First-principles data

hydroxylated α-cristobalite SiO₂(101) with 4.9 single silanols per nm², reaction O-Mn(C5H5)* + H2S → O-Mn(SH)* + CpH (co-reactant's ligand exchange; following O-H* + MnCp2 → O-Mn(C5H5)* + CpH; the grafted Mn is bonded to one O and one OH of the surface), 1.63 nm² cell
functional: rev-vdW-DF2//r²SCAN+rVV10
remark: r2SCAN+rVV10 missed its lab check on barriers; the reference surface isn't in its lowest form; the reference surface relaxed to a lower form
forward reaction barrier from the adsorbed state: 0.34 eV
apparent activation energy (TS relative to the separated reactants): -0.11 eV
reverse barrier height with respect to the products in their adsorbed state: 0.76 eV
overall activation energy, largest rise from any state to a later one, with desorption included: 0.73 eV

clean GaAs(110) surface, reaction NH3(g) → NH2* + H* (dissociative adsorption; NH2 goes to the Ga atom and H to the As atom) at two bonded surface atoms (bare Ga and bare As), 1.35 nm² cell
functional: RPBE//r²SCAN+rVV10
remark: r2SCAN+rVV10 missed its lab check on barriers
forward reaction barrier from the adsorbed state: 2.10 eV
apparent activation energy (TS relative to the separated reactants): 1.39 eV
Ea,rev: 1.03 eV

5-coordinated surface site of ScF₃ (100), ligand transfer F* + TiCl4 → Cl* + TiFCl3, which hands Cl to a top Sc atom (originally bonded to 5 F; already with 2 Cl in place of as many F), 1.62 nm² cell
functional: ωB97M-V//r²SCAN+rVV10
remark: r2SCAN+rVV10 missed its lab check on barriers; a higher saddle may lie on the way; a lower path may exist; other bonds change too; the saddle covers only part of the step
intrinsic barrier from the adsorbed state: 0.39 eV
energy of the transition state relative to the isolated reactants: -0.89 eV
energy barrier of the back reaction from the adsorbed products: 0.03 eV
overall energy barrier, desorption included (largest energy rise from any state to any later state): 0.94 eV

clean InAs(001)-β2(2×4), reaction Al(CH3)3(g) → Al(CH3)2* + CH3* (dissociative adsorption) at the two atoms of one dimer (bare As and bare As), the dimer is a top one, 2.96 nm² cell
functional: RPBE//r²SCAN+rVV10
remark: r2SCAN+rVV10 missed its lab check on barriers
forward reaction barrier from the adsorbed state: 1.09 eV
apparent activation energy (TS relative to the separated reactants): 1.14 eV
Ea,rev: 0.47 eV
overall reaction barrier, maximum energy rise from any state to a subsequent state: 1.14 eV

bare wurtzite ZnO(10-10), reaction BCl3 → BCl2* + Cl* (dissociative adsorption), 1.34 nm² cell
functional: RPBE//r²SCAN+rVV10
remark: r2SCAN+rVV10 missed its lab check on barriers
barrier height ΔE‡ referenced to the adsorbed reactant state: 0.02 eV
ΔE‡ relative to separated reactants: -1.21 eV
Ea,rev: 0.53 eV

Na₂Si₂O₅ in non-crystalline form, reaction Na-O + NH3 → Na-NH2 + H-O of one molecule with one Na-O bond, at the bond with the lowest transition state found
functional: rev-vdW-DF2 on r²SCAN+rVV10 geometries
remark: barely checked against measurements; a learned potential made the glass; probably about 0.2 eV too low, to judge by coupled cluster on molecules; the search is unsure in glasses with a metal
Ea (from the molecule's lowest state next to the bond): 1.06 eV

fluorinated α-Al2O3(0001), with 15.3 F per nm², ligand transfer F* + In(CH3)3 → CH3* + InF(CH3)2, which hands CH3 to a top Al atom (originally bonded to 3 O and 3 F), 1.37 nm² cell
functional: ωB97M-V//r²SCAN+rVV10
remark: r2SCAN+rVV10 missed its lab check on barriers
intrinsic barrier from the adsorbed state: 1.35 eV
energy of the transition state relative to the isolated reactants: 0.89 eV
energy barrier of the back reaction from the adsorbed products: 0.63 eV
overall energy barrier, desorption included (largest energy rise from any state to any later state): 2.12 eV

(2×1)-reconstructed Si₀.₅Ge₀.₅(100) surface with each dimer atom terminated by one hydrogen atom, etch step (*Ge)2(*SiH)Ge• + SF4(g) → (*Ge)2(*SiH)GeF + SF3(g) (the dangling bond taking F from SF4), 1.22 nm² cell
functional: rev-vdW-DF2//r²SCAN+rVV10
remark: r2SCAN+rVV10 missed its lab check on barriers; one random arrangement of the alloy; semilocal DFT tends to lower or remove radicals' barriers
ΔE‡ relative to the adsorbed reactants: 0.35 eV
E(TS) − E(separated reactants): -0.12 eV
energy barrier for the back reaction from the adsorbed product complex: 1.17 eV
overall activation energy (maximum energy rise from any state to any later state, desorption included): 0.50 eV

Ge(111) terminated with one H per outermost Ge atom, etch step (*Ge)GeI3 → *GeI + GeI2(g) (GeI2 leaving; once the site has reacted with 2 HI), 1.25 nm² cell
functional: r²SCAN+rVV10
remark: this method missed its lab check on barriers; the saddle may be that of another motion
activation energy: 0.65 eV
reverse activation barrier relative to an intermediate: 0.48 eV
overall energy barrier, desorption included (largest energy rise from any state to any later state): 0.84 eV

hydroxylated monoclinic ZrO2(-111), with 4.5 bridging OH per nm², reaction O-H* + O-Zr(NEt2)3* → (O)2Zr(NEt2)2* + HNEt2 (later ligand exchange; following O-H* + Zr(NEt2)4 → O-Zr(NEt2)3* + HNEt2; the grafted Zr is bonded to two O of the surface), 1.33 nm² cell
functional: r²SCAN+rVV10
remark: this method missed its lab check on barriers
activation energy: 1.08 eV
back-reaction barrier from the surface-bound products: 0.35 eV

rutile SnO₂(110), hydroxylated with 4.7 terminal OH/nm² and 4.7 bridging OH/nm², reaction O-H* + O-SnBr3* → (O)2SnBr2* + HBr (later ligand exchange; following O-H* + SnBr4 → O-SnBr3* + HBr; the grafted Sn is bonded to one O and one OH of the surface), 1.29 nm² cell
functional: r²SCAN+rVV10
remark: this method missed its lab check on barriers; sensitive to the slab's thickness
activation energy: 1.15 eV
reverse barrier height with respect to the products in their adsorbed state: 0.02 eV
overall activation energy, largest rise from any state to a later one, with desorption included: 1.42 eV

H-terminated diamond(100)-(2×1) with one H per dimer atom, etch step (*C)2(*CH)CH + Br(g) → (*C)2(*CH)C• + HBr(g) (Br• taking H), 1.01 nm² cell
functional: RPBE//r²SCAN+rVV10
remark: r2SCAN+rVV10 missed its lab check on barriers; no saddle was found; semilocal DFT tends to lower or remove radicals' barriers; the gas has taken charge in one state, which semilocal DFT tends to put too low
intrinsic barrier from the adsorbed state: 1.08 eV